{"compound": "hexagonal Ru (ruthenium)", "space_group": "No. 194", "system": "substitutional Cu-S pair (both on Ru sites), 96-site supercell, pair separation 3.42 Å, lattice-site separation 3.79 Å, 4 common host neighbors", "method": "r²SCAN", "remark": "this method missed its lab check on indium's pairs in Cu and Ag", "binding energy (positive for attraction) [eV]": 0.081}
{"compound": "β-silicon nitride", "space_group": "No. 176", "system": "C-on-Si substitution (C_Si), defect charge -2, C relaxes away from the ideal site", "method": "HSE06 (partly with r²SCAN force constants) + T-matrix", "remark": "not checked against measurements; the defect's scattering is probably a little low; a charged defect's resonance can depend on the cell's size; this method makes the pure crystal's conductivity far too high", "lowest phonon scattering resonance frequency (sharp or broad) from phase-shift analysis [THz]": 6.2}
{"compound": "Ga segregant at the N-terminated Mo(110)/TiN(111) coincidence interface", "system": "0.98 nm² of interface per solute atom, surface cell ratio 14:13, relative rotation 0.8°, residual TiN strain 0.2% / -2.7%", "method": "RPBE", "remark": "not checked against measurements; an idealized interface, with no sites tried inside the TiN", "minimum segregation energy over all sites, relative to a substitutional site in bulk Mo (negative if bound) [eV]": -0.24}
{"compound": "parallel-stacked bilayer WSi2N4 (AbBcBbA BcCaCcB)", "system": "under 4 GPa of vertical compressive stress, atomic planes lettered upward, capitals mark anions", "method": "rev-vdW-DF2 with spin-orbit coupling", "remark": "not checked against measurements", "difference in mean electrostatic potential at the atomic sites (upper layer minus lower) [mV]": 256.3}
{"compound": "a-InGaZnO (In:Ga:Zn = 2:2:1)", "system": "O atom (neighbours Ga at 1.89 Å (which has 5 O), In at 2.06 Å (6 O), In at 2.25 Å (5 O)), quenched sample no. 6, free of defects, convolved with a 1 eV broadening function, energies calibrated on the observed peak of ZnO", "method": "LAK with a full core hole on r²SCAN geometries", "remark": "such values missed their lab check; a learned potential made the glass", "rising-edge energy at 0.25 Mb in the O K-edge absorption spectrum [eV]": 531.33, "spectral centroid E_c of the oxygen K-edge absorption in the range 528 to 548 eV [eV]": 538.38, "photon energy of the 1st of 3 absorption maxima at the oxygen K edge [eV]": 532.9, "energy of the 2nd of 3 maxima in the oxygen K-edge X-ray absorption spectrum [eV]": 536.0, "O K-edge XANES peak position (peak 3 of 3) [eV]": 539.6}
{"compound": "amorphous In-Ga-Zn oxide (In:Ga:Zn = 2:1:3)", "system": "Zn atom (bonded to 4 O; 3.00 Å from the defect) (the lower in coupling of 2 such) at interstitial H (charge -1; as a hydroxyl; nearest metals In at 2.5 Å, In at 2.5 Å, Zn at 2.9 Å, In at 2.9 Å and Zn at 3.0 Å)", "method": "LAK on r²SCAN geometries", "remark": "such values missed their lab check; a learned potential made the glass; metals trap two of the electrons, and in HSE06 such forms are almost never as stable as charge +1; includes a lasting rearrangement of the glass", "⁶⁷Zn quadrupolar coupling constant C_Q [MHz]": -15.8}
{"compound": "diffusion of the interstitial N along the (103)[010] symmetric tilt grain boundary in C11b MoSi2", "method": "PBEsol", "remark": "not checked against measurements", "ΔE_seg (reference: same defect in bulk MoSi2, negative = segregation favored) [eV]": -1.21}
{"compound": "a-Ga-Zn-O (cation ratio Ga:Zn = 5:1)", "system": "O atom (bonded to 3 Ga; 3.60 Å from the defect) at an O vacancy (charge +2; the missing O was bonded to 4 Ga; nearest metals Ga at 2.0 Å, Ga at 2.1 Å, Ga at 2.3 Å, Ga at 2.4 Å and Ga at 3.6 Å)", "method": "r²SCAN", "remark": "such values missed their lab check; a learned potential made the glass", "C_Q(¹⁷O) [MHz]": 4.88, "quadrupole asymmetry parameter η": 0.29}